Computed values

Compound & Case & Theory & Remark & Infrared intensity (per cell, field normal to the surface) [km/mol] \\
\hline
otherwise H-covered Si(001)-2×1 & band of the bend of GeH bonded to Ge and two Si (4 modes per cell) at the reacting site after the step Cl* + H* → HCl(g) (with one atom from each of two neighbouring top atoms that aren't dimerised (GeH-Cl and GeH-H); each site atom also has an outer H), 2.4 nm² cell & r²SCAN+rVV10 & not checked against measurements; this method's intensities are noisy on Si and Ge, and weak ones by twofold or more; the product may have lower forms & 0.3 \\